InAl₃N₄ in P3m1, no. 156 (in the unit cell of InGa₃N₄) was studied in revPBE, where its calculated smallest direct gap equals 1.299 eV.
Within DFT (LDA), Pb₆OS₅ in C2/m, no. 12 is found to have a volume of 23.5 Å³/atom.